DFT (PBEsol) run on Mg3WRh4 (I4/mmm) finished: wavenumber of the lowest-lying optical phonon at the Brillouin zone centre (negative if imaginary) = 127.0 cm-1
DFT (PBEsol) run on Cr4ZnC2P (P-6m2) finished: wavenumber of the lowest-lying optical phonon at the Brillouin zone centre (negative if imaginary) = 96.99 cm-1
DFT (r2SCAN) run on Ta3Mo2Fe (P4/mmm) finished: wavenumber of the lowest-lying optical phonon at the Brillouin zone centre (negative if imaginary) = 71.45 cm-1
PET-OMat-S (machine-learned potential) run on Fe4PtNi3 (R3m) finished: wavenumber of the lowest-lying optical phonon at the Brillouin zone centre (negative if imaginary) = 37.20 cm-1
PET-OMat-S (machine-learned potential) run on TiBi2 (Fddd) finished: wavenumber of the lowest-lying optical phonon at the Brillouin zone centre (negative if imaginary) = 45.53 cm-1
SevenNet-0 (machine-learned potential) run on Ba2TiMnSe6 (P-3m1) (remark: not the ground state) finished: wavenumber of the lowest-lying optical phonon at the Brillouin zone centre (negative if imaginary) = 21.14 cm-1
MACE-MPA-0 (machine-learned potential) run on TiNb2Ru6Al3 (Immm) finished: wavenumber of the lowest-lying optical phonon at the Brillouin zone centre (negative if imaginary) = 138.1 cm-1
DFT (PBEsol) run on InAl3BAs5 (R3m) finished: wavenumber of the lowest-lying optical phonon at the Brillouin zone centre (negative if imaginary) = 36.95 cm-1
MACE-MPA-0 (machine-learned potential) run on MgPb6S7 (C2/m) finished: wavenumber of the lowest-lying optical phonon at the Brillouin zone centre (negative if imaginary) = -141.6 cm-1
PET-OMat-S (machine-learned potential) run on In3Ga2Te5 (I4/mmm) finished: wavenumber of the lowest-lying optical phonon at the Brillouin zone centre (negative if imaginary) = 29.24 cm-1
DFT (PBEsol) run on TaNb10 (C2/m) finished: wavenumber of the lowest-lying optical phonon at the Brillouin zone centre (negative if imaginary) = 76.91 cm-1
DFT (PBEsol) run on Ti5TaCo4 (P4/mmm) finished: wavenumber of the lowest-lying optical phonon at the Brillouin zone centre (negative if imaginary) = 56.95 cm-1
PET-MAD-S 1.6 (machine-learned potential) run on BaBF5 (Pmn21) finished: wavenumber of the lowest-lying optical phonon at the Brillouin zone centre (negative if imaginary) = 30.60 cm-1
PET-OMat-S (machine-learned potential) run on Ag4TeSe5 (I4/m) finished: wavenumber of the lowest-lying optical phonon at the Brillouin zone centre (negative if imaginary) = 51.36 cm-1
PET-OMat-S (machine-learned potential) run on WMoPd4 (P4/mmm) finished: wavenumber of the lowest-lying optical phonon at the Brillouin zone centre (negative if imaginary) = 60.67 cm-1
MACE-MPA-0 (machine-learned potential) run on Ti3Pt2PdZn2Al (Amm2) finished: wavenumber of the lowest-lying optical phonon at the Brillouin zone centre (negative if imaginary) = 65.57 cm-1
DFT (PBEsol) run on BaMgAg2In (I-4m2) finished: wavenumber of the lowest-lying optical phonon at the Brillouin zone centre (negative if imaginary) = 71.41 cm-1
DFT (PBEsol) run on La6NSe3S2 (C2/m) finished: wavenumber of the lowest-lying optical phonon at the Brillouin zone centre (negative if imaginary) = 71.22 cm-1
PET-MAD-S 1.6 (machine-learned potential) run on PbSnPo2 (R-3m) finished: wavenumber of the lowest-lying optical phonon at the Brillouin zone centre (negative if imaginary) = -26.98 cm-1
PET-MAD-S 1.6+D3(BJ) (machine-learned potential) run on Cs3H2F (Immm) finished: wavenumber of the lowest-lying optical phonon at the Brillouin zone centre (negative if imaginary) = 42.87 cm-1
DFT (PBEsol) run on Hf2Ni4ZnIn (P-3m1) finished: wavenumber of the lowest-lying optical phonon at the Brillouin zone centre (negative if imaginary) = 93.51 cm-1
DFT (PBEsol) run on Zr2PdZn2 (P4/mbm) finished: wavenumber of the lowest-lying optical phonon at the Brillouin zone centre (negative if imaginary) = 34.94 cm-1
PET-OMat-S (machine-learned potential) run on SrAsH (P21/m) finished: wavenumber of the lowest-lying optical phonon at the Brillouin zone centre (negative if imaginary) = 56.60 cm-1
DFT (PBEsol) run on MgTl2SiSe4 (I-42m) finished: wavenumber of the lowest-lying optical phonon at the Brillouin zone centre (negative if imaginary) = 22.66 cm-1